We ran LAK on r2SCAN geometries on a Zn atom (bonded to 4 O; 2.90 Å from the defect) at interstitial H (charge +1; as a hydroxyl; nearest metals Ga at 2.4 Å, Ga at 2.4 Å, Zn at 2.5 Å, Zn at 2.6 Å and Zn at 2.9 Å) in amorphous Ga-Zn oxide (Ga:Zn = 1:1) (remark: such values missed their lab check; a learned potential made the glass) and found that its nuclear quadrupole coupling constant C_Q of ⁶⁷Zn is 26.9 MHz.